r2SCAN + a Boltzmann size-effect model run on AlTi2C MAX phase (space group P63/mmc, No. 194), (0001) top surface, current along [11-20], single crystal with fully diffuse surfaces (remark: not checked against measurements; its bulk resistivity comes from a calculation that missed its lab check) finished: square-wire resistivity at 295 K (5 nm wide) = 28.2 μΩ cm, square-wire resistivity at 295 K (10 nm wide) = 18.0 μΩ cm, square-wire resistivity at 295 K (20 nm wide) = 12.8 μΩ cm
rev-vdW-DF2//r2SCAN+rVV10 run on H-terminated Si(001)-(2×1) apart from the reaction site, with one C atom in the nearest equivalent top-layer site not bonded to the reaction site, reaction Cl* + H* → HCl(g) (recombinative desorption) at the two atoms of one dimer (Si-Cl and Si-H), 2.36 nm² cell (remark: r2SCAN+rVV10 missed its lab check on barriers; the saddle may be that of another motion) finished: activation barrier = 2.53 eV, reverse barrier (from the adsorbed products) = 0.00 eV, overall barrier (largest rise from any state to a later one, desorption included) = 2.79 eV